crystal; space group; method; result
rock-salt vanadium mononitride; -; DFT (r2SCAN); "density of states within about 0.2 eV of the Fermi level 0.838 states/eV per atom; mean Fermi velocity 4.347 10⁵ m/s"
BaAg₂MnSe₄; I222; DFT (r2SCAN); "density of states within about 0.2 eV of the Fermi level 0.468 states/eV per atom; spin polarisation near the Fermi level 66.58 %; largest spin moment on one atom 3.841 μB"